Computed values

Within hybrid DFT (HSE06), Oᵢ-N_Ge in Ge (germanium) (charge state 0, C1 symmetry, experimental lattice parameters) (remark: the cell may be too small) is found to have an average O–Ge bond length (2 bonds of the defect O, 64-site supercell, single k-point) of 1.764 Å and an average N–Ge bond length (3 bonds of the defect N, 64-site supercell, single k-point) of 1.937 Å.